Calculated properties

CaSbNO$_{2}$ (I4/mcm) | DFT (r2SCAN) (remark: doubtful) | calculated lowest direct bandgap: 0.164 eV
Ca$_{2}$MnBr$_{6}$ (R-3) | DD-RSH-CAM | net spin moment: 0.56 Bohr magnetons per atom
ScHf$_{2}$TaC$_{4}$ (P2/m) | DFT (PBEsol) | formation energy per atom: -0.88 eV atom⁻¹
RbSeO2F (P21/m), +1.6% biaxial strain in the (001) plane, other dimensions held | hybrid DFT (HSE06) (remark: doubtful) | electron band mass: 1.24 m₀
W$_{3}$Co$_{2}$Al$_{3}$ (P-62m) | DFT (r2SCAN) | calculated VBM–CBM gap: 0.00 eV
AgScS2 (P3m1) | DFT (r2SCAN) | elastic stiffness constant C$_{13}$: 55.53 GPa | elastic stiffness constant C$_{33}$: 124.0 GPa | elastic stiffness constant C$_{44}$: 10.36 GPa | ν$_{VRH}$: 0.373 | longitudinal sound velocity v$_{l}$ (polycrystalline): 4.856 km/s | polycrystalline shear wave velocity: 2.188 km/s
ordered TiBr$_{2.5}$Cl$_{0.5}$ (Amm2) | DFT (LDA) | V/N: 25.2 Å³/atom
spinel Y$_{2}$CdS$_{4}$ (Fd-3m) | SevenNet-0 (machine-learned potential) | formation energy per atom: -1.68 eV atom⁻¹
Mg2Pd (Fm-3m) | rSCAN | density of states N(E) averaged over approximately E$_{F}$ ± 0.2 eV: 0.310 states/eV per atom | Fermi velocity averaged over the Fermi surface: 10.54 10⁵ m/s
Ba$_{2}$ScBiN$_{6}$ (P4/mmm) | AM05 | calculated VBM–CBM gap: 0.00 eV
Co2IrNi3Ga2 (P-4m2) | DFT (LDA) | net spin moment: 0.49 Bohr magnetons per atom
Pt$_{2}$AlSi (P2$_{1}$/m) | MACE-MPA-0 (machine-learned potential) (remark: without LO-TO splitting) | highest optical phonon frequency at Γ: 353 cm⁻¹
RbYbSe2 (R-3m), +0.5% biaxial strain in the (0001) plane | OFR2 (remark: 4f levels left out) | calculated VBM–CBM gap: 2.11 eV
FrRb$_{2}$TaTe$_{4}$ (P-42c), P222 chemical order, 33% hetero-pairs | hybrid DFT (HSE06) | energy relative to the I-42m ordering: 4.903 meV atom⁻¹
CoNi2Si3 (P4/mmm) | DFT (r2SCAN) | density of states N(E) averaged over approximately E$_{F}$ ± 0.2 eV: 0.381 states/eV per atom
In$_{3}$Al$_{2}$P$_{4}$As (Imm2) | DFT (PBEsol) | electron band mass: 0.11 m₀
Fe$_{2}$Pt$_{3}$Pd$_{7}$ (C2/m), [010]–[100] shear strain: +1.8% | vdW-DF-cx | net spin moment: 0.74 Bohr magnetons per atom
Ba$_{4}$Ca$_{2}$SnGeTe$_{8}$ (C2/m), [001]–[010] shear strain: +1.5% | DFT (PBEsol) | E$_{strain}$: 1.038 meV atom⁻¹ | τ: 0.622 GPa
ScTa$_{2}$Ga$_{4}$ (I4/mmm) | HISS+SOC | calculated VBM–CBM gap: 0.00 eV
Cr$_{2}$TaMoC$_{4}$ (Pmm2), uniaxial strain ∥ [010]: +0.75% | DFT (r2SCAN) | lattice parameter along the a axis: 2.856 Å | b lattice parameter: 5.488 Å | c lattice constant: 4.953 Å | mass per unit volume: 9.175 g cm⁻³ | average nearest-neighbor distance ⟨d$_{NN}$⟩: 2.095 Å | d$_{min}$(Ta–first shell): 2.221 Å
Mo$_{8}$Cr (I4/mmm), (001) in-plane biaxial strain of -2% | hybrid DFT (HSE06) | calculated VBM–CBM gap: 0.00 eV
SrAg$_{4}$Zn (P-6m2), (0001) in-plane biaxial strain of +1% | r²SCAN+SOC (remark: doubtful) | density of states N(E) averaged over approximately E$_{F}$ ± 0.2 eV: 0.417 states/eV per atom
LiAgAl$_{2}$Se$_{4}$ (I-42m) | BLYP | formation energy per atom: -1.03 eV atom⁻¹
Mo$_{3}$Au$_{5}$ (Pmm2) | PET-OMat-S (machine-learned potential) (remark: without LO-TO splitting) | highest optical phonon frequency at Γ: 224 cm⁻¹